{"compound": "tetragonal (P42/nmc) Hf0.5Zr0.5O2 doped with 6.25 at.% Ge (cation basis)", "system": "clamped to the polar phase's (111) plane at 0% biaxial strain, in its own lowest orientation, one quasi-random Hf15Zr15Ge2O64 cell", "method": "LDA", "remark": "the same calculation in r2SCAN+rVV10 missed its lab check", "mean static permittivity (at fixed strain)": 38.5, "static permittivity normal to the film (at fixed strain, with its fourfold axis at about 55° to the film's normal)": 38.2, "lowest principal static permittivity (at fixed strain)": 20.4, "middle principal static permittivity (at fixed strain)": 46.2, "highest principal static permittivity (at fixed strain)": 48.9}
{"compound": "monoclinic (P21/c) ZrO2 with S on 6.25% of the anion sites", "system": "stress-free, Zr32O60S4 cell", "method": "HSE06", "mean static permittivity (at fixed strain)": 22.0, "lowest principal static permittivity (at fixed strain)": 18.6, "middle principal static permittivity (at fixed strain)": 22.7, "highest principal static permittivity (at fixed strain)": 24.5}